DFT results

Cu5ZnGa2 (space group P4/mmm, no. 123) / r2SCAN / calculated band gap 0.00 eV
Ba2LaRuO6 (space group R-3, no. 148) / GW (G0W0@r2SCAN) / calculated band gap 2.16 eV
RbSnI2Br (space group P21/m, no. 11) / HSE06 / calculated band gap 3.11 eV
Rb2SiSe4 (space group C2/m) / HSE06 / calculated band gap 2.67 eV
RbMnMo2O8 (space group C2/m) / HSE06 / calculated band gap 3.36 eV
SrIr (space group P63/mmc, no. 194) / r2SCAN / calculated band gap 0.00 eV
CsRbSe5 (space group Cm, no. 8) / HSE06 / calculated band gap 1.63 eV
Zr6OsCl15 (space group Im-3m, no. 229) / r2SCAN+rVV10 / calculated band gap 0.00 eV
EuGdAuTe3 (space group P21/m) / HSE06 / calculated band gap 0.39 eV
Mn6TaO12 (space group R-3, no. 148) / HSE06 / calculated band gap 0.00 eV
CsSrNdBr6 (space group P-31c, no. 163) / HSE06 (remark: 4f levels left out) / calculated band gap 5.69 eV
CaBi2O6 (space group P42/mnm) / HSE06 / calculated band gap 0.94 eV
SrRhIrSn2 (space group P4/nmm, no. 129) / HSE06 / calculated band gap 0.00 eV
Y4CoSn8 (space group Pmm2) / r2SCAN / calculated band gap 0.00 eV
InGa2PaCl8 (space group P2/m) / HSE06 / calculated band gap 2.16 eV
Ba6Re2ON6 (space group R-3, no. 148) / HSE06 / calculated band gap 0.00 eV